Simulation summary

Calculations on Cl solute at the fcc Ir Σ5 (001) twist boundary (substitutional at Ir site, 2.71 solute atoms/nm²) with r2SCAN + Landauer transport (remark: this method missed its lab check on pure metals' clean boundaries; may not be converged) yield a solute contribution to the specific grain boundary resistance of 0.154 fΩ m², an areal resistance of 0.758 fΩ m², a mean reflection coefficient for electrons of 60.6 % and a specific Landauer conductance (per unit area) of 0.7989 ×10¹⁵ S/m².
With PBEsol on HSE06 geometries, we obtain for Re incorporated on the Si sublattice ($\mathrm{Re_{Si}}$) in low quartz (O$_2$Si) (charge 0, spin 1/2, about C2 symmetry, nucleus: Si with 4 O at 1.60 to 1.63 Å, 3.13 Å from the atom with the most spin, mean of 2 alike) a N↑ − N↓ in the atom's Voronoi cell of 0.006 electrons.
Calculations on rock salt Zn0.67Mg0.33O with S on 2.08% of the anion sites (σ = 0, single SQS configuration, Zn$_{32}$Mg$_{16}$O$_{47}$S) with r2SCAN+rVV10 yield a V per cation of 19.27 Å3.
With LAK on r2SCAN geometries, we obtain for an O atom (bonded to 1 Ga and 3 Zn; 2.93 Å from the defect) at interstitial H (charge +1; as a hydroxyl; nearest metals Zn at 2.3 Å, Zn at 2.4 Å, Zn at 2.5 Å, Ga at 2.8 Å and Zn at 2.8 Å) in amorphous 1:3:6 indium-gallium-zinc oxide (remark: such values missed their lab check; a learned potential made the glass) a ¹⁷O quadrupole coupling C_Q (eQV_zz/h) of -3.66 MHz.
Calculations on Cu at an interstitial site ($\mathrm{Cu_{i}}$) in ordered inverse spinel O$_4$SnZn$_2$ (P4$_1$22, no. 91) with r2SCAN with HSE06 band edges (remark: a lower state may be missing; the carriers may be the host's own; a charge may not be stable) yield a most positive thermodynamically stable charge state of 3 e.
With PW6B95-D3(BJ)//ωB97X-D3(BJ), we obtain for the gas-phase abstraction Cu(hfac)(vtms) + H → Cu(Si(CH2)(CH3)2(CHCH2))(hfac) + H2 (hfac: hexafluoroacetylacetonate, vtms: vinyltrimethylsilane, SiC5H12) (remark: the same calculation in ωB97M-V missed its lab check on activation energies) an enthalpy barrier at 298 K with respect to the free reactants on the doublet potential energy surface of 28.5 kJ mol⁻¹.
Calculations on F incorporated on the O sublattice adjacent to an In-site vacancy ($\mathrm{F_{O}}$–$\mathrm{V_{In}}$) in bixbyite In$_2$O$_3$ (Ia-3, no. 206) (6-fold O-coordinated In site, mean distance 2.19 Å, total magnetic moment 2 μB for q = +2 and 1 μB for q = +1) with DFT-r2SCAN (remark: the same atoms are lower as another defect; one charge would lose its carrier to a band; from an extrapolated curve; such values missed their lab check) yield an energy released on relaxing charge state +2 from the equilibrium geometry of charge state +1 to its own of 0.43 eV and a Huang–Rhys factor in charge state +2, starting from the geometry of charge state +1 of 12.
Calculations on an O atom (neighbours Ga at 1.86 Å (which has 4 O), Zn at 1.91 Å (4 O), In at 2.11 Å (5 O)) in amorphous 2:3:1 indium-gallium-zinc oxide (quenched sample no. 7, free of defects, convolved with a 1 eV broadening function, energies calibrated on the observed peak of ZnO) with r2SCAN with a full core hole (remark: such values missed their lab check; a learned potential made the glass) yield an onset energy of the oxygen K-edge NEXAFS spectrum at the 0.25 Mb level of 532.21 eV, a center of gravity of the O K-edge absorption from 528 to 548 eV of 538.68 eV, an energy position of peak 1 of 3 in the O K-edge X-ray absorption near-edge structure of 534.5 eV, an O K-edge XAS peak position (peak 2 of 3) of 537.0 eV and a hν at O K-edge XAS peak 3 of 3 of 546.7 eV.
With ωB97M-V/SMD//B3LYP-D4, we obtain for the intermediate in the aqueous cleavage of the Si-C bond of SiF3-CH2SiH3 (a cluster model of SiC or SiCO) by F⁻ with NH4⁺ (3 further explicit waters, etchant at 1 mol/L, its parts already together, associative path; at this point: adduct) a WBI of the Si–C bond to the leaving group of 0.70, an intrinsic atomic orbital partial charge on the central silicon atom of 1.89 e, an IAO-derived partial atomic charge on the C being displaced of -1.11 e and a WBI(Si–O, new bond) of 0.32.
With harmonic transition-state theory on rev-vdW-DF2, we obtain for Mo(C$_6$H$_6$)$_2$* → Mo(cyclo[CCHCHCHCHCH])(C$_6$H$_6$)* + H* on Mo(321) with 10.8 NH per nm² already adsorbed (periodic surface cell of 1.67 square nanometres) (remark: this method missed its lab check on clean surfaces' barriers; an adsorbed state may be short-lived; it may split as it lands; may be too fast, as any rise to the separated fragments isn't counted) a log10(k$_1$/s⁻¹), forward step, T = 200 °C of 7.0, a log10(k$_1$/s⁻¹), forward step, T = 300 °C of 7.9 and a log10(k$_1$/s⁻¹), forward step, T = 400 °C of 8.6.
With DFT-r2SCAN, we obtain for W incorporated on the Hf sublattice adjacent to Y incorporated on the Hf sublattice ($\mathrm{W_{Hf}}$–$\mathrm{Y_{Hf}}$) in ordered Hf$_{0.5}$Zr$_{0.5}$O$_2$ (Pc, no. 7) (polar orthorhombic phase, Hf and Zr in alternate (001) planes, charge +1, atom: Y with 7 O at 2.15 to 2.40 Å, part of the defect) a QTAIM atomic charge of Y in the ground state of 2.25 e.
Calculations on Y incorporated on the Zr sublattice adjacent to H at an interstitial site ($\mathrm{Y_{Zr}}$–$\mathrm{H_{i}}$) in monoclinic O$_2$Zr (charge -1, spin 1/2, about C1 symmetry, nucleus: Zr with 7 O at 2.14 to 2.26 Å and 1 H at 2.35 Å, with the most spin) with DFT-HSE06 (remark: hardly checked against measurements for such a metal; this charge is never the stable one; the orbital term is left out, and may be large; the isotropic part lacks core polarization) yield a Zr-91 spin-dipolar hyperfine constant A$_{dip}$ (A∥ = A$_{iso}$ + 2A_dip) of -11.2 MHz.
Calculations on an O atom (bonded to 3 Ga at 1.88 to 1.95 Å) in amorphous InGaO_x (In/Ga = 1/5) (defect-free quenched configuration #4) with r2SCAN with semicore states (remark: such values missed their lab check; a learned potential made the glass) yield a ¹⁷O quadrupole coupling C_Q (eQV_zz/h) of 3.13 MHz.
With DFT-HSE06, we obtain for a substitutional Au atom adjacent to F at an interstitial site ($\mathrm{Au_{Si}}$–$\mathrm{F_{i}}$) in Si (lowest-energy configuration for each charge state) (remark: it may have changed its form) a ΔE$_f$ at -2% biaxial strain in the (001) plane, lowest-energy defect orientation, q = -1, E$_F$ = E$_{VBM}$ of 82 meV.
Calculations on an O atom (bonded to 4 Zn at 1.93 to 2.03 Å) in amorphous GaZnO_x (Ga/Zn = 1/5) (defect-free quenched configuration #7) with r2SCAN with semicore states (remark: such values missed their lab check; a learned potential made the glass) yield a ¹⁷O quadrupole coupling C_Q (eQV_zz/h) of -1.85 MHz.
Calculations on a surface Al atom (bonded to 3 N and F; 1.8 Å below the adsorbate-free surface's top heavy atom) beside intact adsorbed AlMe2Cl on AlN(0001) with 3/4 ML of F (1 ML = one per top-layer Al atom) (adsorbate coverage of 1.00 per nm²) with HSE06 ΔSCF on r2SCAN+rVV10 geometries (remark: its lab check passed, but had no case like this; the slab has an unscreened polarization field; the slab's own field lowers the top's lines by roughly 0.55 eV against the substrate's; its calibration, in a metal, may not carry over; at best metastable, as a reacted form is lower; a bond of the surface opens) yield an Al 2p3/2 core-level binding energy (CLBE, from the surface's pre-adsorption vacuum level, aligned to one measured peak) of 80.97 eV.
Calculations on Al incorporated on the Ga sublattice adjacent to Fe incorporated on the Ga sublattice ($\mathrm{Al_{Ga}}$–$\mathrm{Fe_{Ga}}$) in beta-Ga$_2$O$_3$ (charge +1, spin 2, on the Ga site with 6 O at a mean 2.00 Å and the Ga site with 6 O at a mean 2.00 Å, about C1 symmetry, nucleus: O with 1 Fe at 1.86 Å, 1 Ga at 1.90 Å and 1 Al at 1.99 Å, 1.86 Å from the atom with the most spin) with r2SCAN on HSE06 geometries (remark: the ground state is unsure; in a test radical the isotropic part was over 25% off the all-electron value) yield a ¹⁷O A$_{iso}$ of -9.95 MHz and a ¹⁷O anisotropic hfi parameter (A∥ − a)/2 of 2.67 MHz.
Calculations on Ni(tmeda)Cl2 adsorbed on Al-terminated NiAl(100) (tmeda: tetramethylethylenediamine) with r2SCAN+rVV10//rev-vdW-DF2 (remark: the same calculation in rev-vdW-DF2 missed its lab check on binding energies; may be bound too weakly, as this method favours another spin; some starts fell apart, so it may be short-lived) yield a harmonic-oscillator adsorption free energy at 10 Pa, 200 °C of -3.48 eV, a harmonic-oscillator adsorption free energy at 10 Pa, 300 °C of -3.20 eV and a harmonic-oscillator adsorption free energy at 10 Pa, 400 °C of -2.93 eV.
Calculations on antisite C on the Si sublattice adjacent to F incorporated on the C sublattice ($\mathrm{C_{Si}}$–$\mathrm{F_{C}}$) in 4H-CSi (P6$_3$mc, no. 186) (4H host, defect of charge -3 at the Si site having 4 C atoms between 1.89 and 1.90 Å away) with DFT-r2SCAN yield a QTAIM charge of a single C atom 1.4 Å away from the defect centre of -1.50 e, a QTAIM charge of a single C atom 2.4 Å away from the defect centre of -2.61 e, a ⟨q$_{Bader}$⟩ over 2 C atoms at 2.5 Å from the defect centre of -2.62 e, a ⟨q$_{Bader}$⟩ over 3 Si atoms at 2.6 Å from the defect centre of 2.74 e, a QTAIM charge of a single Si atom 3.0 Å away from the defect centre of 2.74 e and a ⟨q$_{Bader}$⟩ over 3 Si atoms at 3.1 Å from the defect centre of 2.74 e.
With r2SCAN ΔSCF on r2SCAN+rVV10 geometries, we obtain for an N atom (in C11H24N3Zr; bonded to 2 C and Zr; N-C 1.44 to 1.45 Å, N-Zr 2.02 Å) of reacted ZrCp(NMe2)3 (turned into C11H24N3Zr (with H from the slab, on O)) on hydroxylated anatase TiO2(001), with 4.7 terminal OH per nm² (coverage 0.78 per nm²) (remark: not checked against measurements; the real surface's full reconstruction is left out; other products may be lower) a N 1s core-level shift (CLS) vs. gas-phase CpZr(NMe2)3 N bonded to 2 C and Zr, mean of 3 alike atoms of 0.05 eV, an initial-state part of the N 1s shift (relative to N bonded to 2 C and Zr in gaseous ZrCp(NMe2)3, a mean over 3 such atoms) of 1.10 eV and a final-state (screening) part of the N 1s shift (relative to N bonded to 2 C and Zr in gaseous ZrCp(NMe2)3, a mean over 3 such atoms) of -1.05 eV.
Calculations on In at the Σ13 (31-40)[0001] symmetric tilt grain boundary in hcp Ru (substituting for Ru 0.9 Å from the boundary plane, one solute atom per 0.83 nm²) with DFT-r2SCAN (remark: this method missed its lab check) yield an E$_{seg}$ relative to a substitutional site in bulk Ru (negative if bound) of -1.02 eV.
With DFT-r2SCAN, we obtain for heavily doped Ge (Fd-3m) with Mg substituting for 1.56% of the host atoms (6.8×10²⁰ cm⁻³) (periodic neutral impurities, r2SCAN lattice of the undoped host, spin-orbit coupling neglected, conduction band minimum taken at the L point) (remark: not checked against measurements) a root-mean-square matrix element for hole scattering by dopants, multiplied by the cell volume, at wavevector transfer 0.55 Å⁻¹ and 0.38 eV from the band edge of 160 eV Å³.
Calculations on one impact of a neutral 35 eV Ar atom on Cu(111) surface, bare before 9.1 Cl per nm² were added (incident along the surface normal, impact point 0.1 Å from the centre of the widest gap among the topmost atoms, path 0.09 Å from Cu at 0.5 Å below the top and 1.39 Å from Cu at 2.5 Å below the top, substrate at 0 K, snapshot at maximum force on the projectile) with DFT-r2SCAN (remark: not checked against measurements; one trajectory, not a mean) yield a system potential energy measured from that of the unperturbed target and the free projectile of 22.89 eV.
Calculations on Ca incorporated on the Ga sublattice adjacent to Zn incorporated on the Ga sublattice ($\mathrm{Ca_{Ga}}$–$\mathrm{Zn_{Ga}}$) in GaN (lowest-energy configuration for each charge state) with DFT-HSE06 (remark: the pair may not be bound; not checked against measurements) yield a lowest diagonal component of the elastic dipole tensor in its principal axes, for charge state -2 and a Fermi level at the valence band edge (positive if it swells the crystal) of 15.9 eV, a middle eigenvalue of the elastic dipole tensor, charge state -2, E$_F$ at the valence band maximum (positive for lattice expansion) of 16.7 eV and a highest elastic dipole principal value for the defect with charge -2, Fermi level at the top of the valence band (expansion positive) of 18.3 eV.